| Formula | Symmetry | Theory | Remark | Result |
|---|---|---|---|---|
| Y2ScCuAg2O6 | C2 | DFT-r2SCAN | doubtful | harmonic mean of the directional hole effective masses 3.417 m_e |
| SnBePAs | I2₁2₁2₁ | DFT (LDA) | - | harmonic mean of the directional hole effective masses 0.179 m_e; Voigt–Reuss–Hill shear modulus 48.08 GPa; modulus of elasticity (Hill average) 119.2 GPa; ν_VRH 0.239; polycrystalline longitudinal sound velocity 5.427 km s⁻¹; speed of sound (shear waves, polycrystal) 3.177 km s⁻¹ |
| AgZn2InS4 | I-42m | DFT-r2SCAN | - | harmonic mean of the directional hole effective masses 0.411 m_e |
| GaYO₂Se | P4mm | DFT-HSE06 | doubtful | harmonic mean of the directional hole effective masses 0.731 m_e |
| CdBa₂Te₂F₂ | P-4m2 | HLE17 | doubtful | harmonic mean of the directional hole effective masses 0.978 m_e |
| BiRb₃Se₄ | I-43m | DFT-PBEsol | - | harmonic mean of the directional hole effective masses 1.605 m_e; elastic constant C11 28.75 GPa; elastic constant C12 5.13 GPa; elastic constant C44 -1.11 GPa |
| Na2LiWO3F3 | R3 | DFT-PBEsol | doubtful | harmonic mean of the directional hole effective masses 5.920 m_e |
| Na₈SeS₃ | Pm-3m | TPSS | - | harmonic mean of the directional hole effective masses 0.968 m_e; E_mix (ref. Na₂Se and Na₂S, both Fm-3m) 4.284 meV per atom |
| BiAuRb₂ | Cmcm | TASK | doubtful | harmonic mean of the directional hole effective masses 1.876 m_e |
| CsKNaP | P-3m1 | DFT-r2SCAN | doubtful | harmonic mean of the directional hole effective masses 1.281 m_e |
| B₂NP | P3m1 | N12 | - | harmonic mean of the directional hole effective masses 0.321 m_e; Voigt–Reuss–Hill shear modulus 191.3 GPa; modulus of elasticity (Hill average) 446.7 GPa; elastic constant C11 454.3 GPa; elastic constant C12 105.6 GPa |
| Mg₂Si₂P₂SbAs | P1 | DFT-r2SCAN | - | harmonic mean of the directional hole effective masses 0.297 m_e; highest Gamma-point phonon wavenumber of the calculated cell 463.1 cm^-1; E_mix (ref. MgSiPAs and MgSiPSb, both Cc) 9.941 meV per atom |
| SnSrTeO₆ | P312 | DFT-r2SCAN | - | harmonic mean of the directional hole effective masses 4.293 m_e |
| Fr₆H₂Br₃Cl | Cm | DFT-r2SCAN | doubtful | harmonic mean of the directional hole effective masses 7.620 m_e |
| RuTiLiP | F-43m | optPBE-vdW | - | harmonic mean of the directional hole effective masses 0.812 m_e; Voigt–Reuss–Hill shear modulus 68.56 GPa; modulus of elasticity (Hill average) 179.7 GPa; elastic constant C11 209.3 GPa; elastic constant C12 132.7 GPa |
| BeCs₄Sb₂ | R-3m | DFT-PBEsol | - | harmonic mean of the directional hole effective masses 1.147 m_e; Voigt–Reuss–Hill shear modulus 4.89 GPa; modulus of elasticity (Hill average) 12.89 GPa; elastic constant C11 19.12 GPa; elastic constant C12 9.11 GPa |
| Ga₂LuYTe₆ | Cm | rVV10 | doubtful: the gap is so narrow that the bands may be inverted | harmonic mean of the directional hole effective masses 0.298 m_e |
| SnCd₂K₂Te₄ | C2/m | DFT-r2SCAN | doubtful | harmonic mean of the directional hole effective masses 0.625 m_e |
| AlCsSe₂ | Ama2 | DFT-PBEsol | doubtful | harmonic mean of the directional hole effective masses 1.832 m_e |
| Ba₃Na₃AsSb₂ | P-62m | DFT-r2SCAN | - | harmonic mean of the directional hole effective masses 0.309 m_e |
| Au₂Cs₂Se₃S | Amm2 | DFT-r2SCAN | - | harmonic mean of the directional hole effective masses 1.093 m_e |
| HgLiRbTe | F-43m | rMS-RPBEl | - | harmonic mean of the directional hole effective masses 0.699 m_e |
| GaAlIn₂O₆ | Cm | HSE06+D3(BJ) | - | harmonic mean of the directional hole effective masses 1.479 m_e; Voigt–Reuss–Hill shear modulus 47.59 GPa; modulus of elasticity (Hill average) 119.0 GPa; highest Gamma-point phonon wavenumber of the calculated cell 807.2 cm^-1; E_mix (ref. InAlO₃ and InGaO₃, both Cmc21) 2.201 meV per atom; ν_VRH 0.251 |
| InRbS₂ | R-3m | mTASK | - | harmonic mean of the directional hole effective masses 0.805 m_e |
| Cd₄MgSeTe₄ | Imm2 | DFT-r2SCAN | - | harmonic mean of the directional hole effective masses 0.277 m_e |
| GaPSiS | P3m1 | MGGAC | - | harmonic mean of the directional hole effective masses 0.489 m_e |
| Ga₂SSe₂ | I4₁md | N12 | - | harmonic mean of the directional hole effective masses 0.446 m_e |
| YLuV2O8 | I-4 | AM05 | - | harmonic mean of the directional hole effective masses 2.094 m_e |
| Co₄V₄SiGe₃ | P-43m | TASK | - | harmonic mean of the directional hole effective masses 1.284 m_e |
| CaSnC4N4S4 | C2 | DFT-r2SCAN | doubtful | harmonic mean of the directional hole effective masses 1.190 m_e |
| AuScO₃ | Cmmm | SCAN+rVV10 | - | harmonic mean of the directional hole effective masses 2.068 m_e |
| Mg2Cd5Se2Te5 | R3m | DFT-PBEsol | - | harmonic mean of the directional hole effective masses 0.206 m_e |